monoclinic (P21/c) HfO2 with Ho on 12.5% of the cation sites and compensating vacancies on 3.12% of the O sites (stress-free, one quasi-random Hf28Ho4O62 cell) was studied in r2SCAN+rVV10, where its effective coordination number of Ho equals 6.6, its mean bond length of Ho equals 2.274 Å, its effective coordination number of Hf equals 6.5, its mean bond length of Hf equals 2.120 Å, its effective coordination number of O equals 3.4 and its mean bond length of O equals 2.133 Å.